{"formula": "orthorhombic Ag2InSn3", "sg": "Fmm2", "xc": "r²SCAN-L", "remark": "doubtful", "ΔE_mix vs. I4/mcm AgIn2 and I4/mcm AgSn2 [meV atom⁻¹]": -0.038}